Within LAK on r2SCAN geometries, a Ga atom (neighbours O at 1.86, 1.88, 2.05 and 2.15 Å; H at 1.64 Å; nearest metal Ga at 3.07 Å; 1.64 Å from the defect) at an O vacancy holding one H (charge +1; as H on metal; the missing O was bonded to 3 Ga; nearest metals Ga at 1.8 Å, Ga at 1.8 Å, Ga at 2.6 Å, Ga at 3.1 Å and Ga at 3.4 Å) in amorphous Ga2O3 (remark: such values missed their lab check; a learned potential made the glass) is found to have a NQCC C_Q for Ga-71 of 15.5 MHz and an asymmetry parameter η of the electric field gradient tensor of 0.86.
A Ga atom (bonded to 4 O; 3.95 Å from the defect) at an O vacancy holding two H (charge 0; as two H on metals; the missing O was bonded to 1 In, 1 Ga and 1 Zn; nearest metals Ga at 2.0 Å, Zn at 2.2 Å, In at 2.2 Å, Ga at 3.0 Å and Zn at 3.7 Å) in low-density a-InGaZnO4 model with ρ = 4.75 g·cm⁻³ was studied in HSE06 on r2SCAN geometries (remark: such values missed their lab check; a learned potential made the glass; the sign means little, as η is near 1), where its NQCC C_Q for Ga-71 equals 9.7 MHz.
Within LAK on r2SCAN geometries, a Ga atom (bonded to 5 O; 2.98 Å from the defect) at interstitial H (charge -1; as a hydroxyl; nearest metals Zn at 2.3 Å, Ga at 2.4 Å, Zn at 2.9 Å, In at 2.9 Å and Ga at 3.0 Å) in a-In–Ga–Zn–O with cation ratio In:Ga:Zn = 1:2:1 (remark: such values missed their lab check; a learned potential made the glass; metals trap two of the electrons, and in HSE06 such forms are almost never as stable as charge +1; includes a lasting rearrangement of the glass) is found to have a NQCC C_Q for Ga-71 of -11.6 MHz.
A Ga atom (bonded to 4 O at 1.82 to 1.87 Å) in a-In–Ga–Zn–O with cation ratio In:Ga:Zn = 2:2:1 (defect-free quenched configuration #2) was studied in HSE06 on r2SCAN geometries (remark: such values missed their lab check; a learned potential made the glass), where its NQCC C_Q for Ga-71 equals -15.5 MHz.